Calculated properties

According to PBEsol ΔSCF on r2SCAN+rVV10 geometries, a surface O atom (bonded to Si, and to Si of the adsorbate; 0.4 Å below the adsorbate-free surface's top heavy atom) beside the adsorbed product of the step O-H* + SiH2(NEt2)2 → O-SiH2(NEt2)* + HNEt2 on amorphous SiO2 with a surface OH density of 4.1 nm⁻² (θ = 0.69 nm⁻²) (remark: its lab check passed, but had no case like this; one small patch, and a learned potential made the glass; the surface is metastable, as it has a lower form; the product may have lower forms) has an EB(O 1s) (adsorbate-free surface E_vac = 0, calibrated to one experimental line) of 538.12 eV and an O 1s BE shift from the substrate signal of -0.04 eV.